DFT results

ZrCu2Ge (P63/mmc) by WC -> density of states within about 0.2 eV of the Fermi level 0.171 states/eV per atom
rhenium diboride (R-3m), +1.6% (10-10) biaxial strain, out-of-plane dimension fixed by DFT (r2SCAN) (remark: without LO-TO splitting) -> highest zone-center phonon frequency 845 cm-1